WMo (001) surface (Imma), 18.0 Å film | DFT-PBE | electron work function: 4.7 eV
SnMgO₂ (100) surface (P4/nmm), 7.8 Å film | PBE+D3 | electron work function: 4.5 eV
PdNiGeSi (010) surface (P2₁/m), 3.4 Å film | DFT-PBEsol | electron work function: 4.6 eV
MoPtNi (100) surface (Imm2), 4.0 Å film | DFT-PBEsol | electron work function: 4.9 eV
Ta₂C (001) surface (Pbcn), 8.1 Å film | WC | electron work function: 3.2 eV
PbSnO₂ (P4mm), freestanding sheet, 4 layers | DFT (LDA) (remark: doubtful) | electron work function: 5.5 eV
PtSTe (P3m1), (11-20) surface, 9.6 Å film | RPBE | electron work function: 4.9 eV
Ni₂CuAl (110) surface (Pmm2), 8.3 Å film | DFT-PBE | electron work function: 4.8 eV
rock-salt LaSe (Fm-3m), (001) surface, 18.3 Å film | DFT-PBEsol | electron work function: 2.5 eV
Au (001) surface, 4.1 Å film | revPBE | electron work function: 5.1 eV [experimental value: work function = 5.47 eV (fcc, single crystal, (001) face)]
NiAs-type CrTe (P63/mmc), (10-10) surface, 14.0 Å film | DFT-PBE | electron work function: 4.5 eV
Zr4CN (Cmmm), (010) surface, 7.7 Å film | optB86b-vdW | electron work function: 3.4 eV
Ag, (001) thin film, about 12 Å thick, with Au for the outermost Ag | revPBE | electron work function: 4.9 eV
half-Heusler MgPtSb (110) surface, 6.7 Å film | DFT-PBEsol | electron work function: 4.2 eV
Ta₃Ge₄Si₂ (001) surface (C222), 13.4 Å film | DFT-PBE | electron work function: 4.5 eV
Cu₂STe (P4mm), freestanding sheet, 3 layers | DFT (LDA) (remark: doubtful) | electron work function: 6.2 eV
AgCuS₂ (010) surface (P2₁/c), 4.8 Å film | DFT-PBE | electron work function: 5.8 eV
γ-TiAl (P4/mmm), (110) surface, 16.0 Å film | DFT-PBE | electron work function: 4.0 eV
TaAs2 (C2/m), (100) surface, 8.1 Å film | DFT (r2SCAN) | electron work function: 4.7 eV
InGaBi₂ (112̄0) surface (R3̄m), 4.3 Å film | DFT-PBE | electron work function: 4.3 eV
NbSSe (P-3m1), sheet, 3 layers | DFT (LDA) (remark: doubtful) | electron work function: 6.1 eV
B20 FeSi (001) surface, 6.7 Å film | r2SCAN+rVV10 (remark: doubtful) | electron work function: 4.7 eV
Y, (0001) film, about 11 Å thick, with Hf for the outermost Y | DFT-PBEsol | electron work function: 4.0 eV
HfZrN₂ (112̄0) surface (P6̄m2), 9.4 Å film | optB88-vdW | electron work function: 4.0 eV